Computed values

When rhodium thermal ALD on the Rh(211) surface by alternating Rh(CH2CHCH2)(CO)2 and O3 pulses (doses: 10 Pa for 2 s then 100 Pa for 10 s, with 5 s purges) is calculated with a mean-field microkinetic model on r2SCAN+rVV10//rev-vdW-DF2 (worse than guessing on published processes) (remark: this model missed its lab check; every site acts as a step edge in the model; the precursor already loosens a ligand as it lands; the model has no sink for the precursor's carbon, so any that stays limits growth; saturation is unsure, as dense layers rebuild the surface; the slab's lower magnetic state isn't used; self-limited growth), the net Rh growth per cycle (200 °C) is 3.8 atoms/nm², the net Rh growth per cycle (300 °C) is 22 atoms/nm² and the net Rh growth per cycle (400 °C) is 12 atoms/nm².